Computed values

adlayer of CO on the Al termination of Ni2Al3(10-11), in-plane cell area 1.21 nm² by r2SCAN+rVV10//rev-vdW-DF2 (remark: not checked against measurements; lies above a mixture of thinner and denser layers in rev-vdW-DF2) => average E_ads at 8.3 adsorbates/nm², negative for exothermic adsorption -0.95 eV